Computed values

* monoclinic Ga3 O6 Sc1 (Cm, No. 8): PBEsol a 11.13 Å, b 3.049 Å, lattice parameter c 6.459 Å, mass density 5.510 g/cc, mean NN distance 1.921 Å, lattice angle β of the conventional cell 105.8 degrees
* Mo1 Re1 S4, freestanding sheet, with +1.6% equibiaxial strain applied in the sheet plane: PBE a 3.193 Å, b 5.652 Å, out-of-plane distance between the outermost atoms 3.179 Å
* orthorhombic Al1 In2 P3 (Imm2, No. 44): PBEsol a 4.054 Å, b 12.15 Å, lattice parameter c 5.730 Å, mass density 4.112 g/cc, mean NN distance 2.422 Å, smallest interatomic separation 2.359 Å
* S6 Sn2 Zr1, substitutional Sb on the Sn site in a sheet, 1/6 substitution: PBE a 3.686 Å, b 19.43 Å, out-of-plane distance between the outermost atoms 3.012 Å, avg. dopant–NN distance (6 neighbors) 2.613 Å, relative change in area per atom 0.341 %
* rhombohedral ordered AlAs0.75Sb0.25 (R3m, No. 160), substitutional P on the As site (site 2 of 3), 1/12 substitution: PBE a 4.132 Å, lattice parameter c 40.52 Å, avg. dopant–NN distance (4 neighbors) 2.441 Å, change in cell volume per atom -0.764 %
* orthorhombic Nb2 O6 Sr1 Ta1 (Amm2, No. 38): LDA a 2.889 Å, b 11.62 Å, lattice parameter c 7.287 Å
* gallium arsenide, substitutional Cd on the Ga site, 1/16 substitution: PBE a 5.788 Å, avg. dopant–NN distance (4 neighbors) 2.609 Å, change in cell volume per atom 1.067 %
* rhombohedral Ba1 Pb3 (R-3m, No. 166): LDA a 7.191 Å, lattice parameter c 25.16 Å, mass density 10.07 g/cc, mean NN distance 3.321 Å, smallest interatomic separation 3.162 Å [measured: a = 7.298, c = 25.765 Å (hR36), density = 9.62 g/cm³ (Mg3In type, single crystal, X-ray density, single-crystal X-ray diffraction)]
* rhombohedral Mo1 Rh1 (R-3m, No. 166), biaxially strained by -1% in the (0001) plane ({111} in cubic notation): PBEsol a 2.694 Å, lattice parameter c 13.53 Å
* 1T-titanium disulfide (P-3m1, No. 164), at a (0001) biaxial strain of +1.5%: PBE+D3(BJ) a 3.412 Å, lattice parameter c 5.484 Å [measured: unstrained TiS2 (CdI2 type, P-3m1): a = 3.408, c = 5.701 Å]
* orthorhombic Mg1 O5 Sn2 (Cmcm, No. 63): PBEsol a 3.947 Å, b 10.35 Å, lattice parameter c 10.21 Å, mass density 5.439 g/cc, mean NN distance 2.019 Å, smallest interatomic separation 1.976 Å
* wolframite-type manganese molybdate, substitutional Cr on the Mo site, 1/4 substitution: PBEsol a 4.452 Å, b 5.428 Å, lattice parameter c 4.801 Å, avg. dopant–NN distance (6 neighbors) 1.953 Å, change in cell volume per atom -10.02 %
* full-Heusler CrCo2Al, substitutional Mo on the Cr site, 1/8 substitution: PBEsol a 5.664 Å, avg. dopant–NN distance (8 neighbors) 2.456 Å, change in cell volume per atom 1.441 %
* rhombohedral C1 N1 Zr3 (R3c, No. 161), substitutional S on the C site, 25% S-doped: PBEsol a 5.722 Å, lattice parameter c 15.95 Å, avg. dopant–NN distance (6 neighbors) 2.459 Å, change in cell volume per atom 3.308 %
* monoclinic ordered AlAs0.8Sb0.2 (Cm, No. 8), substitutional P on the As site (site 1 of 4), 1/12 substitution: PBE a 7.120 Å, b 4.112 Å, lattice parameter c 16.96 Å, avg. dopant–NN distance (4 neighbors) 2.430 Å, change in cell volume per atom -0.832 %
* CoCuGa3 (P3m1), Ir substituting for Co, 1 in 6: PBE a 4.150 Å, lattice parameter c 4.980 Å, avg. dopant–NN distance (11 neighbors) 2.643 Å, change in cell volume per atom 1.827 %